At the DFT (PBEsol) level, the Zr vacancy on Al/Zr-terminated L12 Al3Zr(100) (ideal cut, lowest-energy termination) (remark: not checked against measurements) shows an effective formation energy (against the bulk, stoichiometric crystal at 300 °C) of 0.66 eV.

At the RPBE level, Al on Y's site paired with one Y vacancy in Al2Y (Fd-3m) (remark: the same calculation in r2SCAN missed its lab check on diffusion in compounds) shows an effective formation energy (stoichiometric crystal at 300 °C) of 3.28 eV.

At the RPBE level, the Si adatom on Si-terminated C49 ZrSi2(021) (top atoms shifted to the lowest form found in the cut's own cell) (remark: not checked against measurements; uses lower magnetic states in which it wasn't relaxed) shows an effective formation energy (against the bulk, stoichiometric crystal at 300 °C) of 0.21 eV.

At the RPBE level, Nb-Si divacancy in NbSi2 (P6222) (remark: the same calculation in r2SCAN missed its lab check on diffusion in compounds) shows an effective formation energy (stoichiometric crystal at 300 °C) of 4.25 eV.